Calculated properties

[HSEsol] KLiMg2Bi2 (P4/nmm): formation energy per atom = -0.56 eV/atom
[r2SCAN] Mo2Ir2PtB5 (Imm2): formation energy per atom = -0.38 eV/atom
[r²SCAN+rVV10] Mn2PtAl2 (C2/m): formation energy per atom = -0.53 eV/atom
[r²SCAN+U] Li2Ni3F8 (Pmna): formation energy per atom = -2.48 eV/atom
[r²SCANh] LuTaO3(TeO3) (Pna21): formation energy per atom = -2.62 eV/atom
[PBE] CaIBr (calcium bromide iodide) (P3m1): formation energy per atom = -1.85 eV/atom
[PBE] Te (tellurium) (Cmmm): formation energy per atom = 0.04 eV/atom [experimental value: Te (amorphous): formation enthalpy 2.7 kcal/mol, or 0.117 eV/atom (298 K, relative to crystalline Te)]
[PBE] LaCoGe (P4/nmm): formation energy per atom = -0.60 eV/atom